Simulation summary

UPd₂Si₂ (#139), +3.6% biaxial strain in the (001) plane, other dimensions held by r²SCAN -> net magnetization 0.00 Bohr magnetons per atom
Cr$_2$GeN (P6$_3$/mmc, #194), on the lattice of Ti2GeN by HSE06 -> net magnetization 1.51 Bohr magnetons per atom
Zr-Mn-Pt compound ZrMnPt$_2$ (P4/mmm, #123), on the lattice of ZrMnRh2 by PBEsol -> net magnetization 0.00 Bohr magnetons per atom
Ta-Mn-Ga compound TaMn$_2$Ga (P4/mmm, #123), +3.6% biaxial strain in the (001) plane, other dimensions held by rMS-RPBEl -> net magnetization 0.98 Bohr magnetons per atom
lanthanum manganese zinc silicide (La$_2$Mn$_3$ZnSi$_4$) (P$\bar{4}$m2, #115) by PBEsol -> net magnetization 0.66 Bohr magnetons per atom
Mn-Ni-In compound Mn$_2$NiIn$_3$ (P4/mmm, #123) by LDA -> net magnetization 1.04 Bohr magnetons per atom
ScFe2Ga4 (I4/mmm), at 8 GPa by r²SCAN -> net magnetization 0.62 Bohr magnetons per atom
NpOSe (P4/nmm), +1.6% uniaxial strain along [100] by TASK -> net magnetization 1.00 Bohr magnetons per atom
Mn-Cd compound MnCd$_2$ (P4/mmm, #123), on the lattice of MnAl2 by PBEsol+SOC -> net magnetization 0.74 Bohr magnetons per atom
Nb-W-Co-Cu compound NbWCo$_9$Cu (R3m, #160) by PBEsol -> net magnetization 0.69 Bohr magnetons per atom
Pd-Ni-Au compound Pd$_9$Ni$_2$Au (P4/mmm, #123), at 12 GPa by r²SCAN -> net magnetization 0.37 Bohr magnetons per atom
Fe-Ir-Pd-Ga compound FeIrPdGa (F$\bar{4}$3m, #216) by HSE06 (remark: doubtful) -> net magnetization 1.02 Bohr magnetons per atom
Mn-Pd-Au compound Mn$_2$Pd$_3$Au$_3$ (Pmmm, #47) by PBEsol -> net magnetization 1.15 Bohr magnetons per atom
Ta-Rh-Co-Pt compound TaRhCoPt (Pmmm, #47), +0.5% uniaxial strain along [001] by r2SCAN-L -> net magnetization 0.21 Bohr magnetons per atom
indium iron sulfide (InFe$_5$S$_8$) (C2/m, #12) by r²SCAN -> net magnetization 0.40 Bohr magnetons per atom
Ta-Ag-Ni compound Ta$_2$Ag$_9$Ni (P4/mmm, #123) by EV93 (remark: doubtful: a missing or small moment may come from starting with too little spin, or none) -> net magnetization 0.00 Bohr magnetons per atom
Co-Pt-In compound CoPt$_6$In (P4/mmm, #123), +1% biaxial strain in the (001) plane by r²SCAN (remark: not the ground state) -> net magnetization 0.43 Bohr magnetons per atom
MnPdSeS$_3$ (Cm, #8), +1.6% uniaxial strain along [010] by M06-SX -> net magnetization 0.50 Bohr magnetons per atom
Mn7LiCu4 (Pmm2) by r²SCAN -> net magnetization 1.56 Bohr magnetons per atom
CuAs2O6 (P-1), -2.4% uniaxial strain along [010] by r2SCAN+D3(BJ) -> net magnetization 0.11 Bohr magnetons per atom
Fe-Pt-Pd-Ni compound Fe$_2$PtPdNi$_4$ (Pmm2, #25) by r²SCAN -> net magnetization 1.27 Bohr magnetons per atom
yttrium manganese iron germanide (YMnFeGe$_2$) (I$\bar{4}$m2, #119), -0.75% biaxial strain in the (001) plane by r²SCAN -> net magnetization 1.18 Bohr magnetons per atom
rubidium iron fluoride (RbFeF$_6$) (R$\bar{3}$, #148), on the lattice of KFeF6 by PBEsol -> net magnetization 0.38 Bohr magnetons per atom
zirconium vanadium tin selenide (ZrVSnSe$_6$) (P3m1, #156) by LDA -> net magnetization 0.12 Bohr magnetons per atom